{"formula": "a parallel bilayer of H-MoTe2 in AbA BcB stacking", "case": "at +2% biaxial strain, sites lettered from the bottom, anions in capitals", "xc": "HSE06 on r²SCAN+rVV10 geometries", "remark": "not checked against measurements", "theoretical band gap [eV]": 1.1}
{"formula": "diamond (carbon)", "case": "Au substitutional, defect density 1e20 cm-3, -1 charge state, 2 unpaired spins, electron-phonon scattering not included", "xc": "r²SCAN + T-matrix and Boltzmann transport", "remark": "this method missed its lab check on dopants that give free carriers; leaves out scattering by the defect's spin or reorientation; rough, as its spin state depends on the k-points", "lattice thermal conductivity at 200 K [W/(m K)]": 261, "lattice thermal conductivity at 400 K [W/(m K)]": 312, "lattice thermal conductivity at 600 K [W/(m K)]": 314}
{"formula": "aqueous reaction Zr(OH)3-OSi(OH)3 + F⁻ (Zr–O cleavage, Zr silicate cluster model)", "case": "extra explicit waters: 3, etchant: 1 M, path: new group binds to the metal first", "xc": "r²SCAN-D4/SMD//B3LYP-D4", "remark": "this method missed its lab check; the change with temperature is unreliable; the metal has fewer neighbors than in many solids, so may react far more easily than its film; the metal may hold too few waters; ωB97M-V's barriers on metals are below measured ones; forms with a further bridge, which can be much lower, were left out", "log10 of the Eyring rate per bond in s⁻¹ (80 °C, 1 mol/L of etchant)": 6.2}
{"formula": "diamond cubic elemental silicon", "sg": "Fd-3m", "case": "interstitial Ru, ground-state configuration in each charge state", "xc": "HSE06", "relaxation volume (charge -1, Fermi level at the valence band top) [Å³]": -0.3, "relaxation volume (charge -1, Fermi level at the conduction band bottom) [Å³]": 2.6, "slope of the formation energy with tensile biaxial strain in the (001) plane (charge -1, Fermi level at the valence band top) [meV/%]": 2, "slope of the formation energy with tensile strain under uniaxial stress along [110] (charge -1, Fermi level at the valence band top) [meV/%]": 1}
{"formula": "amorphous organosilicate dielectric (SiCOH) with a CH2 bridge fraction of 0.25 (model composition Si32C16O48H32)", "case": "one CH4 molecule, bottleneck of one simulation box, ring composition Si8C3O5, nearest atom of the unperturbed glass 1.76 Å from the center, minimum guest–host separation r(H···H) = 1.90 Å", "xc": "rev-vdW-DF2 on r²SCAN+rVV10 geometries", "remark": "not checked against measurements; the glass is a bond-switching model", "barrier to permeation (highest point of the easiest path through the glass, relative to the free gas) [eV]": 0.85, "barrier to diffusion (highest point of the easiest path through the glass, relative to the lowest site) [eV]": 1.17}
{"formula": "gas-phase proton-transfer reaction Al(CH3)3 + H2O2 → Al(CH3)2(OOH) + CH4", "xc": "transition-state theory with Eckart tunneling on PBE0-D3(BJ)//ωB97X-D3(BJ)", "remark": "the same calculation in ωB97M-V missed its lab check on rates; overstated, as the saddle lies below the reactants", "log10 of the rate constant in cm³ molecule⁻¹ s⁻¹ (100 °C, high-pressure limit)": -12.3, "log10 of the rate constant in cm³ molecule⁻¹ s⁻¹ (200 °C, high-pressure limit)": -12.5, "log10 of the rate constant in cm³ molecule⁻¹ s⁻¹ (300 °C, high-pressure limit)": -12.7, "log10 of the rate constant in cm³ molecule⁻¹ s⁻¹ (400 °C, high-pressure limit)": -12.7}
{"formula": "wet-etch step in which HF in water breaks the Si-C bond of the SiC or SiCO model cluster Si(OH)3-CH2SiH3", "case": "2 additional explicit waters, etchant concentration 1 mol/L, associative mechanism, alternative to the lowest-energy path located", "xc": "DLPNO-CCSD(T)/CBS//B3LYP-D4 plus ωB97M-V/SMD solvation", "remark": "this method missed its lab check", "Gibbs energy barrier at 25 °C (largest rise from the reactants or any minimum reached first) [kJ/mol]": 177.6}
{"formula": "tetragonal (P42/nmc) ZrO2 co-doped with Al on 12.5% and Si on 6.25% of the cation sites, with compensating vacancies on 3.12% of the O sites", "case": "zero stress, one Zr26Al4Si2O62 special quasirandom structure (SQS)", "xc": "r²SCAN+rVV10", "remark": "not checked against measurements", "shortest edge of the pseudocubic cell [Å]": 5.008, "middle edge of the pseudocubic cell [Å]": 5.022, "longest edge of the pseudocubic cell [Å]": 5.177}
{"formula": "reaction Co(CH2CHCH2)(CO)3(g) + AlH(CH3)2(g) → CoAl(s) + 5/2 C2H2(g) + 3 CO(g) + 7/2 H2(g)", "xc": "ωB97M-V with measured sublimation enthalpies and rev-vdW-DF2's formation energy of the solid", "remark": "this method missed its lab check", "reaction enthalpy at 298 K [eV]": 4.48}
{"formula": "solution-phase oxidation by HO2⁻ of the Si–Sn linkage in SiH3–SnH3 (a cluster mimicking SiGeSn, with water as solvent)", "case": "stepwise oxidative pathway, 1 M etchant, 3 added explicit waters", "xc": "ωB97M-V/C-PCM//B3LYP-D4", "remark": "this method missed its lab check", "Gibbs energy of the reactant complex relative to the separated reactants (25 °C) [kJ/mol]": 27.4, "Gibbs energy of the first transition state relative to the separated reactants (Si-O forms, 25 °C) [kJ/mol]": 26.5, "Gibbs energy of the intermediate relative to the separated reactants (adduct, 25 °C) [kJ/mol]": 9.4, "Gibbs energy of the second transition state relative to the separated reactants (Sn-O forms, Si-Sn breaks, O-O breaks and H transfer, 25 °C) [kJ/mol]": 30.3, "Gibbs energy of the product complex relative to the separated reactants (25 °C) [kJ/mol]": -404.4}
{"formula": "S vacancy near the interface between amorphous HfO2 and monolayer MoS2, HfO2 on top", "case": "1.5 Å into the monolayer MoS2 from interface 1, total charge +1, reaction: H in the S vacancy → the vacancy + H on a nearby anion", "xc": "r²SCAN+rVV10", "remark": "one path at one site in one model; the products have a lower arrangement; only H's modes are counted; not checked against measurements", "zero-point correction to the forward barrier (with hydrogen) [eV]": -0.001, "zero-point correction to the forward barrier (with deuterium) [eV]": -0.001, "zero-point correction to the reverse barrier (with hydrogen) [eV]": -0.126, "zero-point correction to the reverse barrier (with deuterium) [eV]": -0.089, "zero-point correction to the reaction energy (with hydrogen) [eV]": 0.125, "zero-point correction to the reaction energy (with deuterium) [eV]": 0.088}
{"formula": "H2S adsorbed on bare amorphous InGaZnO4", "case": "coverage 0.86 per nm², reacted: split into SH (on Zn) and H (on O), 1 S-H bond opened", "xc": "HSE06-D3//r²SCAN+rVV10", "remark": "not checked against measurements; one small patch, and a learned potential made the glass; other products may be lower", "reactive adsorption energy from the gas (negative if exothermic) [eV]": -2.14}
{"formula": "interstitial C near the interface of SiO2 on the polar faces of 4H-SiC", "case": "6.1 Å into the 4H-SiC from interface 2, the C face, (000-1), of 4H-SiC against SiO2, bonded to 1 C + 2 Si at charge +2, bonded to 4 Si at charge -2, Fermi level at the VBM of 4H-SiC, against graphite", "xc": "r²SCAN", "remark": "one site in one model; the defect moves or rebonds away from this site; not checked against measurements", "formation energy (charge -2) [eV]": 10.82}
{"formula": "gas-phase dissociation YH(vinyl)2 → YH(vinyl) + C2H3", "xc": "r²SCAN-D4//ωB97X-D3(BJ)", "remark": "not checked against measurements", "bond dissociation energy at 0 K [eV]": 3.31}
{"formula": "near-interface oxygen vacancy in a-SiO2/a-InGaZnO4", "case": "0.1 Å into the amorphous SiO2 from interface 2, total charge 0, reaction: the O vacancy + H2 → 2 H on its cations", "xc": "HSE06 + transition-state theory with a kT/h prefactor", "remark": "one path at one site in one model; not checked against measurements", "log10 of the zero-point-corrected forward rate per second (at 125 °C)": -3.9, "log10 of the zero-point-corrected forward rate per second (at 400 °C)": 3.2, "log10 of the zero-point-corrected reverse rate per second (at 125 °C)": -15.0, "log10 of the zero-point-corrected reverse rate per second (at 400 °C)": -3.4}
{"formula": "an isolated pair of neutral Al and Cs atoms", "case": "lowest electronic state found, positive if the Cs end is positive", "xc": "scalar-relativistic r²SCAN", "dipole moment (0.6 Å apart) [D]": 4.08, "dipole moment (0.7 Å apart) [D]": 4.04, "dipole moment (0.8 Å apart) [D]": 2.59, "dipole moment (0.9 Å apart) [D]": 3.71, "dipole moment (1 Å apart) [D]": 4.12, "dipole moment (1.1 Å apart) [D]": 5.18}
{"formula": "Ca-substituted ZnO in the layered hexagonal phase, kept flat, with Ca at 33.3% cation-site occupancy", "case": "zero stress, one Zn32Ca16O48 special quasirandom structure (SQS)", "xc": "r²SCAN", "remark": "not checked against measurements", "energy relative to the wurtzite phase [meV per formula unit]": 60.2}
{"formula": "rutile titanium(IV) oxide", "case": "Mg atom occupying a Ti lattice site", "xc": "r²SCAN with HSE06 band edges", "remark": "a further charge may be stable", "highest stable charge [e]": 0.00, "lowest stable charge [e]": -2}
{"formula": "baddeleyite-type hafnium(IV) oxide", "case": "F-F pair (F_i–F_O), charge -1, spin 1/2, on the O site with 3 Hf at a mean 2.08 Å, about C1 symmetry, nucleus: F with 3 Hf at 2.19 to 2.65 Å, 1 F at 2.23 Å and 3 O at 2.35 to 2.47 Å, part of the defect, 2.65 Å from the atom with the most spin", "xc": "HSE06", "remark": "in a test radical the isotropic part was over 25% off the all-electron value", "isotropic ¹⁹F hyperfine coupling a [MHz]": 26.7, "axial ¹⁹F hyperfine coupling b (A∥ = a + 2b) [MHz]": 2.71}
{"formula": "gaseous AlCl", "case": "name: aluminium monochloride", "xc": "ωB97M-V//ωB97X-D3(BJ)", "change in the cation's energy on relaxing from the neutral's geometry [eV]": -0.10}
{"formula": "vanadium trialuminide(2 1 1)", "sg": "I4/mmm", "case": "outer planes as cut: Al/V/Al/Al at depths of 0.0/0.4/0.8/1.2 Å, axes: 3.8 × 3.8 × 8.3 Å", "xc": "rev-vdW-DF2", "remark": "not checked against measurements", "surface energy (at mid-range chemical potentials) [J/m2]": 2.2, "surface energy (Al-poor limit) [J/m2]": 2.2, "surface energy (Al-rich limit) [J/m2]": 2.2}
{"formula": "Mo(110) with 0.9 Br per nm² on its terrace", "case": "etch step *Mo + *Br → MoBr(g) (the Mo is an adatom, and takes Br from the terrace), 1.12 nm² cell", "xc": "r²SCAN+rVV10", "remark": "not checked against measurements", "reaction energy (to the adsorbed products, before desorption) [eV]": 0.44}
{"formula": "Si-terminated fluorite NiSi2(111) with a flat, clean surface", "case": "terminated with the top layer 0.78 Å above the next ((Ni)) layer, surface cell area 151 Å²", "xc": "r²SCAN", "remark": "not checked against measurements", "fraction of reflected electrons that keep their in-plane wavevector": 1, "fraction of electrons reflected into another band": 0.23}
{"formula": "monoclinic (P21/c) Hf0.5Zr0.5O2 with Cr on 12.5% of the cation sites and compensating vacancies on 3.12% of the O sites", "case": "stress-free, one quasi-random Hf14Zr14Cr4O62 cell", "xc": "HSE06", "remark": "not checked against measurements", "shortest edge of the pseudocubic cell [Å]": 5.096, "middle edge of the pseudocubic cell [Å]": 5.168, "longest edge of the pseudocubic cell [Å]": 5.258}
{"formula": "clean (0001) surface of ruthenium", "case": "reaction Hf(NMe2)4 → C8H23HfN4* + H* (by C-H scission; Hf(NMe2)4 = tetrakis(dimethylamido)hafnium) at a full inhibitor layer of hexamethyldisilazane (bound by SiMe3(NHSiMe3) → Si2C6H18N* + ½ H2; 1.9 per nm²), less one molecule per cell,, lateral cell area: 1.57 nm²", "xc": "r²SCAN+rVV10", "remark": "other bonds change too", "reacting C-H distance at the transition state [Å]": 1.47, "reacting H-Ru distance at the transition state [Å]": 1.65, "reacting C-Ru distance at the transition state [Å]": 2.23}
{"formula": "aqueous oxidation of the Si-Si bond of SiF-Si at a corner of a ten-atom cage cut from silicon and capped with H, as on a (111) face (a cluster model of silicon) by H2O2", "case": "stepwise oxidative pathway, 1 M etchant, 3 added explicit waters", "xc": "ωB97M-V/C-PCM//B3LYP-D4", "remark": "this method missed its lab check; in ωB97M-V/SMD it lies below a neighboring minimum, so is no barrier from that side", "Gibbs energy of the first transition state relative to the separated reactants (Si-O forms and H transfer, 25 °C) [kJ/mol]": 74.4}
{"formula": "MoPt2Si3", "sg": "Pmc21", "case": "crystal structure from r2SCAN, cell edges a, c, b in order of increasing length", "xc": "HSE06", "ballistic conductance per area (across the (111) plane) [×10¹⁵ S/m²]": 0.342}
{"formula": "the aqueous cleavage of the Si-F bond of Si(SiH3)3-F (a cluster model of silicon after a halogen's etch) by OH⁻", "case": "4 further explicit waters, etchant at 1 mol/L, associative path", "xc": "PBE0-D3(BJ)/SMD//B3LYP-D4", "remark": "this method missed its lab check; in ωB97M-V/SMD it lies below a neighboring minimum, so is no barrier from that side", "Gibbs energy of the first transition state relative to the separated reactants (Si-O forms and H transfer, 25 °C) [kJ/mol]": 19.1}
{"formula": "BHN(C(CH3)(NCH(CH3)2))(CH(CH3)2) adsorbed on Cu(111)", "xc": "rev-vdW-DF2", "longest C-C bond length within the adsorbate [Å]": 1.53}
{"formula": "the gas-phase reaction InH3 → InH2 + H", "xc": "ωB97M(2)//PBE0-D3(BJ)", "remark": "not checked against measurements", "bond dissociation enthalpy at 298 K [kJ/mol]": 301.5}
{"formula": "bare beta-Si3N4 (0001)", "case": "band of the symmetric C-H stretch of CH3 bonded to C (3 modes per cell) at the reacting site after the step Hf(NEtMe)4 → Hf(NEtMe)3* + NEtMe*, lateral cell size 1.5 nm²", "xc": "rev-vdW-DF2", "remark": "not checked against measurements; the product may have lower forms", "infrared intensity (per cell, field normal to the surface) [km/mol]": 40}
{"formula": "Si–O bond cleavage by H3PO4 in the low-k organosilicate cluster model Si(CH3)2(OH)-OSi(OH)3 in aqueous solution", "case": "extra explicit H2O: 3, etchant: 1 mol/L, pathway: direct, no adduct", "xc": "ωB97M-V/SMD//B3LYP-D4", "remark": "this method missed its lab check", "electronic energy of the transition state relative to the separated reactants (Si-O forms, Si-O breaks and 2 H transfers) [kJ/mol]": 32.3, "electronic energy of the product complex relative to the separated reactants [kJ/mol]": -59.5}